DFT results

Formula & Symmetry & Case & Method & Remark & Result \\
\hline
Ca₂MgSe₃ & Immm & - & v2-sregTM & doubtful & effective mass of electrons 0.41 mₑ \\
AgCu & Pm3̄m & cell parameters taken from PdCu & DFT-LDA & without LO-TO splitting & highest optical phonon frequency at Γ 243 cm-1 \\
F₃NSr₃ & Pm3̄m & - & WC & - & effective mass of electrons 0.39 mₑ \\
F₆HgIn₂Mn & Fm3̄m & - & r2SCAN meta-GGA & - & density 5.293 g/cm^3; average nearest-neighbor distance ⟨dNN⟩ 2.196 Å; lattice constant a 9.093 Å; average distance from the Hg site to its 6 nearest neighbors 2.726 Å \\
GaN₃Sc₂ & P3̄m1 & -1% (0001) biaxial strain & HSE06 hybrid DFT & - & calculated lowest direct band-gap energy E_dir 3.093 eV \\
AlIn₅N₆ & P3m1 & - & HISS & - & calculated lowest direct band-gap energy E_dir 1.854 eV \\
O₄SiSn & Pnc2 & - & HSE06 hybrid DFT & - & effective mass of electrons 0.31 mₑ \\
As₃CsMgZn₃ & Pmm2 & - & PET-OMAD-S (machine-learned potential) & - & softest optical mode frequency at q = 0 (negative if unstable) 44.75 cm-1 \\